[HSE06 hybrid DFT] 6H-silicon carbide, 2.5 GPa: computed electronic band gap = 2.94 eV; vs measured: SiC (6H, P63mc) at ambient pressure: band gap = 3.03 eV
[MS1] HfTi2C3 (P3m1): density of states within about 0.4 eV of the Fermi energy = 0.110 states/eV per atom